DFT results

V2AlB6 [P6/mmm] by a learned potential, on slabs that it relaxed and DFT didn't -> Wulff-averaged surface energy from slabs optimized by a machine learning interatomic potential without DFT relaxation 2.63 J m-2, fractional contribution of the dominant facet family to the Wulff surface area, using MLFF-relaxed rather than DFT-relaxed slabs 60 %, Wulff shape flatness (MLIP-relaxed slabs, no DFT relaxation) 1.095, sphericity Ψ of the Wulff construction from slabs optimized with a machine-learned interatomic potential and not with DFT 0.94
PdAs2O6 [P-31m] by a learned potential, on slabs that it relaxed and DFT didn't -> Wulff-averaged surface energy from slabs optimized by a machine learning interatomic potential without DFT relaxation 1.179 J m-2, fractional contribution of the dominant facet family to the Wulff surface area, using MLFF-relaxed rather than DFT-relaxed slabs 67 %, Wulff shape flatness (MLIP-relaxed slabs, no DFT relaxation) 1.38, equilibrium morphology elongation (slabs optimised with an ML potential, not with DFT) 1, sphericity Ψ of the Wulff construction from slabs optimized with a machine-learned interatomic potential and not with DFT 0.92